Relaxed structures from a DFT study of interstitial He at the Si core of the Frank partial of vacancy type in SiC (P63mc)

They can include metastable forms and reference structures, such as a clean host or a free molecule. Learned potentials proposed many of the starting structures, and made any amorphous part.

The defect in the dipole's cell (C360HeSi360), relaxed in r2SCAN:
721
Lattice="15.9459 -19.0004 0.0069 16.0182 19.0004 0.1043 0 0 12.3107" pbc="T T T"
Si 19.472 -8.436 0.048
C 21.251 -9 0.05
C 14.195 -6.487 0.05
C 19.479 -6.549 0.071
Si 15.981 -5.929 0.068
Si 21.233 -5.869 0.073
C 16.03 -4.059 0.105
C 21.247 -4.003 0.092
C 10.709 -3.706 0.068
Si 17.794 -3.438 0.11
Si 12.549 -3.335 0.104
Si 21.351 -0.914 0.147
C 8.99 2.863 0.12
Si 21.249 3.991 0.148
C 10.689 5.602 0.116
Si 7.117 5.744 0.066
C 16.011 5.929 0.124
C 21.276 5.853 0.108
Si 12.458 6.372 0.12
Si 17.771 6.571 0.117
C 7.126 7.651 0.064
C 12.468 8.251 0.097
C 17.769 8.464 0.091
Si 10.66 8.677 0.086
Si 15.992 9.077 0.091
C 10.663 10.559 0.064
C 17.874 -1.565 0.151
C 12.692 -1.51 0.188
Si 10.982 -0.87 0.237
Si 16.134 -0.935 0.162
C 16.127 0.93 0.195
Si 14.391 1.55 0.209
Si 19.54 1.552 0.224
C 14.295 3.409 0.164
C 19.493 3.422 0.158
Si 10.735 3.744 0.155
Si 16.033 4.056 0.154
C 11.044 0.918 0.295
C 21.276 0.916 0.305
Si 9.224 1.023 0.399
Si 6.355 0.232 1.223
C 4.492 -0.356 1.344
C 25.254 0.459 1.342
C 7.998 -3.315 1.406
C 2.627 -2.901 1.443
Si 4.456 -2.305 1.417
Si 0.79 0.325 1.423
C 16.783 -16.751 1.468
C 18.617 -14.2 1.519
C 13.233 -14.033 1.5
Si 15.032 -13.485 1.513
Si 20.406 -13.519 1.547
C 15.042 -11.568 1.542
C 9.73 -11.095 1.518
Si 13.286 -10.82 1.536
C 7.945 -8.383 1.501
Si 11.513 -8.144 1.539
C 6.164 -5.672 1.476
Si 7.97 -5.221 1.462
Si 24.216 -1.114 1.508
C 30.895 -0.304 1.537
Si 27.197 0.548 1.473
C 6.349 2.285 1.479
Si 2.664 2.878 1.468
C 20.401 -11.59 1.573
Si 18.607 -10.997 1.561
C 18.597 -9.097 1.581
C 13.265 -8.928 1.555
C 23.923 -8.751 1.599
Si 16.829 -8.457 1.577
Si 22.116 -8.31 1.595
C 16.843 -6.567 1.604
C 22.114 -6.443 1.609
C 11.519 -6.263 1.557
Si 18.609 -5.938 1.614
Si 13.339 -5.831 1.592
Si 23.861 -5.721 1.597
C 18.646 -4.065 1.642
C 13.398 -3.982 1.639
C 23.832 -3.903 1.591
Si 20.396 -3.406 1.641
Si 9.817 -3.01 1.61
Si 25.483 -3.001 1.571
C 29.113 -2.938 1.562
C 27.367 2.529 1.562
Si 29.19 3.031 1.575
Si 8.039 3.306 1.632
Si 23.878 3.803 1.579
C 8.029 5.216 1.618
C 23.933 5.65 1.59
Si 25.754 6.008 1.602
Si 9.777 6.094 1.647
Si 20.415 6.51 1.644
C 9.797 7.978 1.628
Si 7.981 8.37 1.605
C 15.124 8.421 1.635
C 20.418 8.393 1.622
Si 23.994 8.727 1.609
Si 13.329 8.939 1.631
Si 18.655 9.078 1.626
C 13.32 10.838 1.607
C 18.641 10.977 1.606
Si 11.511 11.294 1.6
Si 22.202 11.418 1.602
Si 16.858 11.633 1.603
C 11.496 13.208 1.586
C 16.841 13.556 1.582
Si 13.217 14.083 1.578
Si 18.638 14.175 1.575
Si 14.974 16.756 1.553
Si 15.183 -3.418 1.65
C 15.279 -1.554 1.699
C 20.492 -1.545 1.684
Si 13.551 -0.915 1.725
Si 18.733 -0.938 1.695
Si 16.96 1.561 1.733
C 11.681 3.32 1.706
C 16.897 3.438 1.697
C 22.093 3.36 1.691
Si 13.411 3.988 1.698
Si 18.642 4.056 1.692
C 13.373 5.839 1.664
C 18.642 5.932 1.659
Si 15.126 6.535 1.659
C 9.951 -1.179 1.805
C 13.57 0.926 1.758
C 18.698 0.927 1.753
Si 11.83 1.506 1.809
Si 22.168 1.515 1.884
C 8.765 -0.068 2.046
C 7.282 -0.558 2.611
Si 24.476 1.276 2.838
Si 7.18 -2.508 2.9
Si 3.566 0.306 2.916
C 14.045 -16.684 3.005
Si 15.875 -16.093 3.013
C 15.915 -14.169 3.047
Si 12.382 -13.293 3.044
Si 8.846 -7.846 3.04
C 8.832 -5.947 3.019
Si 5.312 -4.945 3.007
C 5.345 -3.002 2.967
He 25.979 -1.072 3.012
C 1.718 -0.324 2.953
C 28.089 -0.246 3.044
C 3.586 2.238 2.999
Si 5.404 2.908 3.026
Si 17.713 -13.555 3.062
C 17.717 -11.636 3.093
C 12.383 -11.38 3.07
Si 15.943 -10.968 3.087
Si 21.264 -10.887 3.121
Si 10.637 -10.565 3.06
C 15.935 -9.073 3.108
C 21.251 -9 3.129
C 10.6 -8.674 3.071
Si 14.178 -8.364 3.101
Si 19.472 -8.436 3.126
Si 24.797 -8.045 3.139
C 14.196 -6.487 3.128
C 19.48 -6.548 3.149
C 24.797 -6.174 3.136
Si 15.982 -5.929 3.146
Si 10.661 -5.569 3.095
Si 26.52 -5.273 3.131
C 10.709 -3.706 3.145
Si 22.992 -3.319 3.134
C 26.485 -3.349 3.12
Si 28.172 -2.343 3.098
C 23.168 -1.421 3.108
Si 29.968 0.364 3.075
C 24.699 3.096 3.096
Si 26.543 3.331 3.113
C 5.383 4.87 3.079
C 26.602 5.252 3.136
Si 7.117 5.744 3.144
Si 23.074 6.333 3.14
C 7.126 7.651 3.142
C 23.077 8.207 3.146
C 10.662 10.559 3.142
C 21.304 10.849 3.143
C 15.974 10.981 3.147
Si 14.174 11.55 3.142
Si 19.538 11.588 3.141
C 14.147 13.492 3.121
C 19.528 13.508 3.119
Si 15.928 14.188 3.117
C 15.903 16.118 3.095
Si 17.727 16.752 3.083
Si 21.235 -5.868 3.151
C 16.031 -4.059 3.183
C 21.253 -4.001 3.171
Si 17.794 -3.438 3.188
Si 12.549 -3.335 3.182
C 17.874 -1.565 3.228
Si 16.134 -0.935 3.24
Si 21.365 -0.915 3.228
C 8.99 2.863 3.197
C 14.295 3.409 3.241
C 19.494 3.421 3.235
Si 10.735 3.744 3.232
Si 21.249 3.991 3.226
Si 16.033 4.056 3.232
C 10.689 5.602 3.194
C 16.011 5.929 3.202
C 21.276 5.853 3.185
Si 12.458 6.373 3.197
Si 17.771 6.571 3.194
C 12.468 8.251 3.175
C 17.769 8.464 3.169
Si 10.659 8.678 3.164
Si 21.321 8.959 3.156
Si 15.992 9.077 3.169
C 12.693 -1.51 3.265
Si 10.982 -0.87 3.314
C 16.127 0.93 3.272
Si 14.391 1.55 3.287
Si 19.541 1.55 3.302
C 11.044 0.918 3.373
C 21.278 0.915 3.384
Si 9.224 1.023 3.477
Si 6.355 0.232 4.301
C 4.492 -0.356 4.422
C 16.783 -16.751 4.546
Si 7.97 -5.221 4.539
C 7.998 -3.315 4.484
C 2.627 -2.901 4.521
Si 4.456 -2.305 4.495
Si 0.79 0.325 4.503
C 25.252 0.483 4.454
Si 2.664 2.878 4.546
C 18.617 -14.2 4.597
C 13.234 -14.032 4.578
Si 15.033 -13.485 4.59
Si 20.406 -13.519 4.625
C 15.042 -11.567 4.62
C 9.73 -11.094 4.596
Si 18.607 -10.997 4.639
Si 13.286 -10.819 4.614
C 13.265 -8.928 4.632
C 7.944 -8.383 4.579
Si 11.513 -8.144 4.616
C 11.519 -6.263 4.634
C 6.164 -5.672 4.554
C 29.112 -2.937 4.645
Si 24.22 -1.098 4.64
C 30.896 -0.304 4.616
Si 27.196 0.553 4.569
C 6.349 2.285 4.557
C 27.368 2.533 4.643
Si 14.974 16.756 4.631
C 20.401 -11.59 4.651
C 18.597 -9.097 4.658
C 23.924 -8.751 4.677
Si 16.829 -8.456 4.655
Si 22.117 -8.309 4.673
C 16.844 -6.567 4.682
C 22.116 -6.441 4.687
Si 18.609 -5.938 4.691
Si 13.339 -5.831 4.669
Si 23.864 -5.715 4.677
C 18.646 -4.065 4.72
C 13.398 -3.982 4.716
C 23.839 -3.895 4.675
Si 15.183 -3.418 4.728
Si 20.396 -3.406 4.719
Si 9.817 -3.01 4.688
Si 25.491 -2.986 4.673
Si 29.191 3.033 4.653
Si 8.039 3.306 4.71
Si 23.878 3.804 4.657
C 8.029 5.216 4.696
C 23.933 5.65 4.667
C 13.373 5.84 4.741
C 18.642 5.932 4.737
Si 25.754 6.008 4.68
Si 9.777 6.094 4.724
Si 15.126 6.535 4.737
Si 20.415 6.51 4.722
C 9.797 7.978 4.706
Si 7.981 8.371 4.683
C 15.124 8.421 4.712
C 20.418 8.393 4.7
Si 23.994 8.727 4.686
Si 13.329 8.939 4.709
Si 18.655 9.078 4.703
C 13.319 10.839 4.685
C 18.641 10.977 4.684
Si 11.51 11.295 4.678
Si 22.202 11.418 4.68
Si 16.858 11.633 4.681
C 11.495 13.21 4.664
C 16.841 13.556 4.66
Si 13.217 14.083 4.658
Si 18.638 14.175 4.653
C 15.279 -1.554 4.776
C 20.493 -1.545 4.76
Si 13.551 -0.915 4.802
Si 18.733 -0.938 4.771
C 13.57 0.926 4.835
C 18.697 0.927 4.83
Si 16.96 1.562 4.81
C 11.681 3.32 4.784
C 16.897 3.438 4.774
C 22.093 3.361 4.769
Si 13.411 3.988 4.775
Si 18.642 4.056 4.77
C 9.951 -1.179 4.882
Si 11.83 1.506 4.886
Si 22.166 1.516 4.964
C 8.765 -0.068 5.124
C 7.282 -0.558 5.688
Si 24.476 1.29 5.927
C 5.345 -3.002 6.044
Si 7.18 -2.508 5.977
C 1.719 -0.324 6.031
Si 3.566 0.306 5.994
C 14.041 -16.689 6.082
Si 15.874 -16.096 6.091
C 15.913 -14.171 6.124
Si 17.713 -13.555 6.139
Si 12.382 -13.293 6.122
C 12.383 -11.38 6.148
Si 10.637 -10.565 6.138
C 10.6 -8.674 6.149
Si 8.846 -7.846 6.118
C 8.832 -5.947 6.096
Si 5.312 -4.945 6.085
C 28.063 -0.265 6.122
C 3.586 2.237 6.077
Si 5.404 2.907 6.104
C 17.717 -11.637 6.171
Si 15.942 -10.968 6.165
Si 21.264 -10.887 6.199
C 15.935 -9.073 6.186
C 21.251 -8.999 6.206
Si 14.178 -8.364 6.179
Si 19.472 -8.436 6.204
Si 24.798 -8.044 6.217
C 14.196 -6.487 6.206
C 19.48 -6.548 6.227
C 24.799 -6.173 6.214
Si 15.982 -5.929 6.224
Si 21.234 -5.868 6.229
Si 10.661 -5.569 6.173
Si 26.522 -5.273 6.21
C 21.25 -4.002 6.25
C 10.709 -3.706 6.223
Si 22.987 -3.32 6.214
C 26.493 -3.343 6.204
Si 28.157 -2.335 6.176
C 23.147 -1.423 6.195
Si 29.963 0.358 6.152
C 24.697 3.105 6.179
Si 26.543 3.333 6.192
C 5.383 4.87 6.157
C 26.602 5.254 6.215
Si 7.117 5.744 6.222
Si 23.074 6.333 6.218
C 7.126 7.651 6.22
C 23.076 8.207 6.224
C 17.769 8.464 6.247
Si 10.659 8.678 6.242
Si 21.321 8.959 6.234
Si 15.992 9.077 6.246
C 10.663 10.56 6.219
C 21.304 10.849 6.221
C 15.974 10.981 6.224
Si 14.174 11.55 6.22
Si 19.538 11.588 6.219
C 14.147 13.492 6.2
C 19.528 13.508 6.197
Si 15.928 14.188 6.195
C 15.903 16.117 6.173
Si 17.727 16.751 6.161
C 16.031 -4.059 6.26
Si 17.794 -3.438 6.265
Si 12.549 -3.335 6.259
C 17.874 -1.565 6.305
C 12.692 -1.51 6.343
Si 16.134 -0.935 6.317
Si 21.354 -0.914 6.309
C 16.127 0.93 6.35
C 8.99 2.863 6.275
C 14.295 3.409 6.319
C 19.493 3.422 6.313
Si 10.735 3.744 6.31
Si 21.249 3.992 6.304
Si 16.033 4.056 6.31
C 10.689 5.602 6.272
C 16.011 5.929 6.28
C 21.276 5.853 6.263
Si 12.458 6.373 6.275
Si 17.771 6.571 6.272
C 12.468 8.251 6.252
Si 10.981 -0.87 6.392
Si 14.391 1.55 6.364
Si 19.539 1.551 6.38
C 11.044 0.918 6.451
C 21.274 0.916 6.462
Si 9.224 1.023 6.554
Si 6.355 0.232 7.378
C 4.492 -0.356 7.5
C 25.257 0.462 7.508
C 16.782 -16.752 7.624
C 6.164 -5.672 7.631
Si 7.97 -5.221 7.617
C 7.998 -3.315 7.561
C 2.627 -2.901 7.598
Si 4.456 -2.305 7.572
Si 0.789 0.324 7.58
Si 27.185 0.533 7.637
C 6.349 2.285 7.634
Si 2.664 2.878 7.624
C 18.617 -14.2 7.675
C 13.232 -14.035 7.656
Si 15.031 -13.487 7.668
Si 20.406 -13.519 7.703
C 15.041 -11.568 7.698
C 20.4 -11.59 7.729
C 9.73 -11.094 7.674
Si 18.607 -10.997 7.717
Si 13.286 -10.82 7.692
C 18.597 -9.097 7.736
C 13.265 -8.928 7.71
Si 16.829 -8.457 7.732
C 7.944 -8.383 7.657
Si 11.513 -8.144 7.694
C 11.519 -6.263 7.712
Si 13.339 -5.831 7.747
Si 25.496 -2.979 7.745
C 29.109 -2.934 7.72
Si 24.227 -1.104 7.696
C 30.893 -0.305 7.693
C 27.365 2.524 7.719
Si 29.187 3.029 7.731
Si 23.877 3.807 7.737
C 23.932 5.652 7.747
C 11.496 13.21 7.743
C 16.841 13.556 7.737
Si 13.216 14.086 7.735
Si 18.638 14.175 7.731
Si 14.971 16.755 7.709
C 23.924 -8.751 7.755
Si 22.118 -8.308 7.75
C 16.843 -6.568 7.759
C 22.117 -6.44 7.765
Si 18.609 -5.938 7.769
Si 23.865 -5.714 7.754
C 18.645 -4.065 7.798
C 13.398 -3.982 7.794
C 23.843 -3.894 7.751
Si 15.182 -3.418 7.805
Si 20.394 -3.406 7.797
Si 9.817 -3.01 7.765
C 20.488 -1.545 7.84
Si 8.039 3.306 7.788
C 22.093 3.361 7.847
Si 18.642 4.056 7.848
C 8.029 5.216 7.773
C 13.373 5.84 7.819
C 18.641 5.932 7.814
Si 25.753 6.008 7.758
Si 9.777 6.094 7.802
Si 15.126 6.535 7.814
Si 20.415 6.51 7.8
C 9.797 7.978 7.783
Si 7.981 8.371 7.76
C 15.124 8.421 7.79
C 20.418 8.393 7.777
Si 23.994 8.727 7.764
Si 13.329 8.939 7.786
Si 18.655 9.078 7.781
C 13.319 10.839 7.763
C 18.641 10.977 7.762
Si 11.51 11.295 7.756
Si 22.202 11.418 7.757
Si 16.858 11.633 7.759
C 15.278 -1.554 7.853
Si 13.551 -0.915 7.88
Si 18.73 -0.938 7.85
C 13.57 0.926 7.913
C 18.696 0.927 7.909
Si 16.959 1.562 7.889
C 11.681 3.32 7.861
C 16.897 3.438 7.852
Si 13.411 3.988 7.853
C 9.951 -1.179 7.96
Si 11.83 1.506 7.964
Si 22.167 1.515 8.038
C 8.765 -0.068 8.202
C 7.282 -0.558 8.766
Si 24.478 1.277 8.993
C 5.345 -3.002 9.122
Si 7.18 -2.508 9.055
C 1.718 -0.324 9.108
Si 3.566 0.306 9.072
C 14.04 -16.69 9.16
Si 15.873 -16.097 9.168
C 15.913 -14.172 9.202
Si 17.712 -13.556 9.217
Si 12.381 -13.295 9.199
C 17.716 -11.637 9.248
C 12.383 -11.381 9.226
Si 15.942 -10.969 9.242
Si 10.637 -10.565 9.216
C 10.6 -8.674 9.226
Si 8.846 -7.846 9.196
C 8.832 -5.947 9.174
Si 5.312 -4.945 9.162
C 28.058 -0.269 9.196
Si 29.96 0.356 9.228
C 3.586 2.237 9.154
Si 5.404 2.907 9.182
C 5.383 4.87 9.235
Si 17.727 16.751 9.239
Si 21.264 -10.887 9.276
C 15.935 -9.073 9.264
C 21.251 -8.999 9.284
Si 14.178 -8.365 9.256
Si 19.472 -8.436 9.281
Si 24.798 -8.045 9.294
C 14.195 -6.487 9.283
C 19.48 -6.548 9.304
C 24.799 -6.174 9.292
Si 15.981 -5.929 9.301
Si 21.235 -5.868 9.307
Si 10.661 -5.569 9.251
Si 26.521 -5.272 9.287
C 16.029 -4.059 9.338
C 21.251 -4.001 9.327
C 10.709 -3.706 9.301
Si 17.793 -3.438 9.343
Si 12.549 -3.335 9.337
Si 22.989 -3.319 9.289
C 26.492 -3.341 9.28
Si 28.157 -2.335 9.254
C 23.154 -1.423 9.264
C 24.697 3.096 9.253
Si 26.543 3.328 9.268
C 26.601 5.251 9.292
C 10.689 5.602 9.349
Si 7.117 5.744 9.299
C 21.276 5.853 9.341
Si 23.074 6.334 9.296
Si 17.771 6.571 9.349
C 7.126 7.651 9.297
C 23.076 8.208 9.302
C 12.468 8.251 9.33
C 17.769 8.464 9.324
Si 10.659 8.677 9.319
Si 21.321 8.959 9.312
Si 15.992 9.077 9.324
C 10.663 10.559 9.297
C 21.303 10.849 9.299
C 15.974 10.981 9.302
Si 14.174 11.55 9.297
Si 19.538 11.588 9.296
C 14.147 13.493 9.277
C 19.528 13.508 9.274
Si 15.928 14.188 9.272
C 15.902 16.117 9.25
C 17.871 -1.565 9.383
C 12.693 -1.51 9.421
Si 16.132 -0.935 9.395
Si 21.357 -0.915 9.384
C 16.126 0.93 9.428
Si 14.391 1.55 9.442
C 8.99 2.863 9.353
C 14.295 3.409 9.397
C 19.493 3.422 9.391
Si 10.735 3.744 9.388
Si 21.249 3.992 9.382
Si 16.033 4.056 9.387
C 16.011 5.929 9.357
Si 12.458 6.372 9.353
Si 10.982 -0.87 9.47
C 11.044 0.918 9.528
C 21.277 0.916 9.539
Si 19.54 1.551 9.457
Si 9.224 1.023 9.632
Si 6.355 0.232 10.456
C 7.998 -3.315 10.639
Si 4.456 -2.305 10.65
C 4.492 -0.356 10.577
C 25.257 0.46 10.582
C 16.782 -16.752 10.701
C 13.232 -14.036 10.733
Si 15.031 -13.487 10.745
C 7.945 -8.383 10.734
C 6.164 -5.672 10.709
Si 7.97 -5.221 10.695
C 2.627 -2.901 10.676
Si 0.789 0.324 10.657
Si 27.185 0.532 10.712
C 6.349 2.285 10.712
Si 2.664 2.878 10.701
C 18.617 -14.201 10.752
Si 20.406 -13.519 10.78
C 15.041 -11.569 10.775
C 20.4 -11.59 10.806
C 9.73 -11.095 10.751
Si 18.607 -10.997 10.794
Si 13.285 -10.82 10.769
C 18.597 -9.097 10.813
C 13.265 -8.928 10.788
C 23.924 -8.751 10.832
Si 16.829 -8.457 10.81
Si 22.117 -8.309 10.828
Si 11.513 -8.144 10.772
C 16.843 -6.568 10.837
C 22.117 -6.441 10.842
C 11.519 -6.263 10.79
Si 18.608 -5.938 10.846
Si 13.339 -5.831 10.825
Si 23.865 -5.716 10.831
C 23.842 -3.895 10.828
Si 9.817 -3.01 10.843
Si 25.496 -2.981 10.821
C 29.109 -2.934 10.798
Si 24.226 -1.106 10.769
C 30.893 -0.306 10.769
C 27.364 2.523 10.796
Si 29.187 3.028 10.808
Si 23.877 3.804 10.813
C 23.932 5.65 10.823
Si 25.753 6.008 10.835
Si 7.981 8.37 10.838
Si 23.994 8.727 10.842
C 13.32 10.838 10.84
C 18.641 10.977 10.839
Si 11.511 11.293 10.833
Si 22.202 11.418 10.835
Si 16.858 11.633 10.836
C 11.497 13.208 10.818
C 16.841 13.556 10.815
Si 13.216 14.085 10.812
Si 18.638 14.174 10.808
Si 14.971 16.755 10.786
C 18.644 -4.065 10.875
C 13.398 -3.982 10.872
Si 15.182 -3.418 10.883
Si 20.393 -3.406 10.873
C 15.278 -1.554 10.932
C 20.486 -1.545 10.914
Si 18.729 -0.937 10.926
Si 8.039 3.306 10.865
C 11.681 3.32 10.939
C 16.897 3.438 10.93
C 22.093 3.361 10.925
Si 13.411 3.988 10.931
Si 18.642 4.056 10.925
C 8.029 5.216 10.851
C 13.373 5.839 10.897
C 18.641 5.932 10.892
Si 9.777 6.094 10.88
Si 15.126 6.535 10.892
Si 20.415 6.51 10.877
C 9.797 7.978 10.861
C 15.124 8.421 10.868
C 20.417 8.393 10.855
Si 13.33 8.938 10.864
Si 18.655 9.078 10.859
C 9.951 -1.179 11.038
Si 13.551 -0.915 10.958
C 13.57 0.926 10.991
C 18.697 0.928 10.986
Si 11.83 1.506 11.042
Si 16.96 1.562 10.966
Si 22.168 1.515 11.117
C 8.765 -0.068 11.279
C 7.282 -0.558 11.844
Si 7.18 -2.508 12.133
Si 3.566 0.306 12.149
Si 24.479 1.279 12.068
C 14.041 -16.69 12.237
Si 15.873 -16.097 12.246
Si 5.312 -4.945 12.24
C 5.345 -3.002 12.2
C 1.718 -0.324 12.186
C 3.586 2.237 12.232
C 15.913 -14.171 12.28
Si 17.713 -13.556 12.295
Si 12.382 -13.294 12.277
C 17.716 -11.637 12.326
C 12.383 -11.381 12.303
Si 15.942 -10.968 12.32
Si 10.637 -10.565 12.293
C 15.935 -9.073 12.341
C 10.6 -8.674 12.304
Si 14.178 -8.365 12.334
Si 8.846 -7.846 12.273
C 8.832 -5.947 12.252
Si 10.661 -5.569 12.328
Si 28.157 -2.338 12.332
C 23.14 -1.425 12.329
C 28.062 -0.267 12.272
Si 29.962 0.357 12.306
Si 5.404 2.907 12.259
C 24.698 3.097 12.329
Si 26.543 3.331 12.344
C 5.383 4.87 12.312
Si 15.928 14.188 12.35
C 15.903 16.117 12.327
Si 17.727 16.751 12.316
Si 21.264 -10.888 12.354
Si 24.798 -8.046 12.372
C 24.799 -6.175 12.369
Si 26.523 -5.277 12.363
C 26.495 -3.351 12.352
Si 22.983 -3.322 12.362
C 26.601 5.252 12.369
Si 23.074 6.333 12.373
C 23.077 8.207 12.379
Si 21.321 8.959 12.39
C 21.304 10.849 12.377
C 15.974 10.981 12.38
Si 14.174 11.55 12.374
Si 19.538 11.588 12.374
C 14.147 13.491 12.354
C 19.528 13.508 12.352
